formula & case & functional & remark & result \\
\hline
amorphous InGaZnO4 (cooled at 270 K/ps) & In atom (bonded to 5 O; to 6 O without the defect; 2.58 Å from the defect) at an O vacancy holding one H (charge -1; as H on metal; the missing O was bonded to 2 In and 1 Zn; nearest metals In at 1.9 Å, In at 2.0 Å, In at 2.6 Å, Ga at 3.2 Å and Ga at 3.3 Å) & HSE06 on r2SCAN geometries & such values missed their lab check, which had only other elements; a learned potential made the glass; metals trap two of the electrons, and in HSE06 such forms are almost never as stable as charge +1; includes a lasting rearrangement of the glass & C_Q (e²qQ/h) of ¹¹⁵In 164 MHz \\
amorphous In-Ga-Zn oxide (In:Ga:Zn = 2:1:1) & In atom (bonded to 6 O; 3.75 Å from the defect) at an O vacancy (charge 0; the missing O was bonded to 2 In and 2 Zn; nearest metals In at 1.3 Å, In at 1.8 Å, Zn at 2.3 Å, Zn at 2.7 Å and Ga at 3.5 Å) & LAK on r2SCAN geometries & such values missed their lab check, which had only other elements; a learned potential made the glass; includes a lasting rearrangement of the glass & C_Q (e²qQ/h) of ¹¹⁵In -303 MHz \\
amorphous In-Ga-Zn-O (In:Ga:Zn = 10:1:1) & In atom (bonded to 6 O; 3.24 Å from the defect) at interstitial H (charge -1; as a hydroxyl; nearest metals In at 2.6 Å, Ga at 2.7 Å, In at 2.7 Å, In at 2.7 Å and In at 2.8 Å) & LAK on r2SCAN geometries & such values missed their lab check, which had only other elements; a learned potential made the glass; it may ionize in a larger cell; metals trap two of the electrons, and in HSE06 such forms are almost never as stable as charge +1 & C_Q (e²qQ/h) of ¹¹⁵In 231 MHz \\
amorphous In-Ga-Zn-O (In:Ga:Zn = 3:1:2) & In atom (bonded to 6 O; to 5 O without the defect; 2.58 Å from the defect) at interstitial H (charge +1; as a hydroxyl; nearest metals Zn at 2.5 Å, Ga at 2.5 Å, In at 2.6 Å, In at 2.8 Å and In at 2.9 Å) & r2SCAN & such values missed their lab check, which had only other elements; a learned potential made the glass & C_Q (e²qQ/h) of ¹¹⁵In 281 MHz; EFG tensor asymmetry 0.11 \\